r2SCAN run on cubic NaAg2 (Fd-3m) finished: energy below which phonons contribute half of the electrical resistivity at 77 K = 8.7 meV
r2SCAN run on tetragonal CaIn (I4/mmm) finished: energy below which phonons contribute half of the electrical resistivity at 77 K = 9.1 meV
r2SCAN run on body-centered cubic K finished: energy below which phonons contribute half of the electrical resistivity at 77 K = 8.4 meV
r2SCAN run on orthorhombic LiN (Immm) finished: energy below which phonons contribute half of the electrical resistivity at 77 K = 25 meV